Ti6MnGe2 (space group P-62m) was studied in r2SCAN, where its Fermi-level DOS projected onto Ti 3d orbitals (per eV per Ti atom) equals 0.94, its Fermi-level DOS projected onto Mn 3d orbitals (per eV per Mn atom) equals 0.48, its Fermi-level DOS projected onto Ge 4s orbitals (per eV per Ge atom) equals 0.007 and its Fermi-level DOS projected onto Ge 4p orbitals (per eV per Ge atom) equals 0.14.